Calculated properties

Rh(211) with adsorbed SiHCl3 / rev-vdW-DF2 (remark: some starts fell apart, so it may be short-lived) / shortest Cl–Rh bond length between adsorbate and surface: 2.50 angstrom / max. Cl-Si bond length (adsorbate): 2.09 angstrom / intramolecular Si–H bond length of the adsorbed species: 1.49 angstrom